Calculated properties

HSE06 + SOC gives electrons in M-type LuTaO4 (C2/c) a S at carrier concentration 1e+18 cm⁻³ and T = 900 K of -785 μV K⁻¹, a S at carrier concentration 1e+19 cm⁻³ and T = 900 K of -587 μV K⁻¹, a S at carrier concentration 1e+20 cm⁻³ and T = 900 K of -389 μV K⁻¹ and a S at carrier concentration 1e+21 cm⁻³ and T = 900 K of -197 μV K⁻¹.